Calculated properties

Formula; Symmetry; Case; Theory; Remark; Result
NaPt3O4; #223; -; vdW-DF-cx; -; density of electronic states g(E) within roughly 0.4 eV on either side of the Fermi level 0.255 states/eV per atom
LaVO4; #125; (100) facet, 11.5-Å-thick slab; GGA-PBEsol; -; surface energy γ 0.5 J/m^2
YZnAsO; #166; (11-20) facet, 5.9-Å-thick slab; r2SCAN+D3(BJ)-ATM; -; EA 2.9 eV
Ba2MgBi2; Cmc21; (100) surface, 7.5 Å film; HSE; -; EA 3.2 eV
Li2PbSnS2Se2; #5; tellurium incorporated on the sulfur sublattice (Te_S), 1 of 8 replaced; optB88-vdW; -; "calculated maximum gap around the Fermi energy 1.577 eV; calculated E_gap (HOMO-LUMO) 1.577 eV"
Sb4S3SeTe2; #160; iodine incorporated on the sulfur sublattice (I_S) (site 2 of 3), dopant: I, 16.7%; PBEsol0; doubtful; total spin moment ms of the cell 1 μ_B
Pb2HgO2Cl2; #12; 2D sheet, 1L; GAM; -; ionization potential 6.0 eV
V2Al2B; #38; -; TM; doubtful: it includes the strain energy of another functional's geometry; heat of formation -0.1 eV/atom